Calculated properties

Calculations on a missing oxygen atom (v(O)) in LiMgCd₃InO₆ [C2/c] with the study of a defect in HSE06 (with r²SCAN's lattice and size correction) yield a HSE06-calculated depth of the deepest anion vacancy defect level, measured from the nearer of the VBM and CBM of 0.30 eV and an E_C − E_D (HSE06) of 0.22 eV.